First-principles data

With r2SCAN+rVV10, we obtain for LaRhBi in #216 a D_calc of 9.42 g/cm³, a cohesive energy (E_coh) of 5.01 eV per atom and an electronic density of states at the Fermi level N(E_F) of 1.847 per eV per atom.